{"formula": "molybdenum growth reaction MoCl₅(gas) + 5/2 Al(CH₃)₃(gas) → Mo(solid) + 5/2 Al(CH₃)₂Cl(gas) + 5/2 CH₃Cl(gas)", "xc": "CCSD(T) with measured sublimation enthalpies", "reaction enthalpy at 298 K [eV]": -3.29}
{"formula": "the reaction RhCp(CO)2(g) + 19/4 H2O2(g) → Rh(s) + 3/4 CpH(g) + 13/4 CO2(g) + 5 H2O(g)", "xc": "ωB97M(2) with measured sublimation enthalpies", "remark": "the same calculation in ωB97M-V missed its lab check", "reaction enthalpy at 298 K [eV]": -16.20}
{"formula": "reaction Nb(N(CH3)2)5(g) + 2 SiH4(g) → NbSi2(s) + 5 HCN(g) + 13/2 H2(g) + 5 CH4(g)", "xc": "ωB97M(2) with measured sublimation enthalpies and rev-vdW-DF2's formation energy of the solid", "remark": "the same calculation in ωB97M-V missed its lab check", "reaction enthalpy at 298 K [eV]": 2.31}
{"formula": "MoCl₄(g) + 3 SiH₃N(CH₃)₂(g) → MoSi₂(s) + SiCl₄(g) + 3 CH₃NCH₂(g) + 6 H₂(g)", "xc": "ωB97M-V with measured sublimation enthalpies and rev-vdW-DF2's formation energy of the solid", "remark": "this method missed its lab check", "reaction enthalpy at 298 K [eV]": -1.24}
{"formula": "reaction Ir(CH2CHCHCH2)Cp(g) + 47/2 H2O2(g) → Ir(s) + 9 CO2(g) + 29 H2O(g)", "xc": "ωB97M-V with measured sublimation enthalpies", "remark": "this method missed its lab check", "reaction enthalpy at 298 K [eV]": -78.02}
{"formula": "the reaction 2 RuH2(PF3)4(g) + 3 SiHCl3(g) + H2(g) → Ru2Si3(s) + 8 PF3(g) + 9 HCl(g)", "xc": "CCSD(T) with measured sublimation enthalpies and rev-vdW-DF2's formation energy of the solid", "reaction enthalpy at 298 K [eV]": 7.93}
{"formula": "reaction Ti(C6H6)2(g) + 2 SiH3CH3(g) → TiSi2(s) + 7/3 C6H6(g) + 5 H2(g)", "xc": "CCSD(T) with measured sublimation enthalpies and rev-vdW-DF2's formation energy of the solid", "reaction enthalpy at 298 K [eV]": -0.56}
{"formula": "reaction Sc(Me-amd)3(g) → Sc(s) + 3 C2H4(g) + 6 HCN(g) + 9/2 H2(g)", "case": "Me-amd: N,N'-dimethylacetamidinate", "xc": "ωB97M-V with measured sublimation enthalpies", "remark": "this method missed its lab check", "reaction enthalpy at 298 K [eV]": 14.14}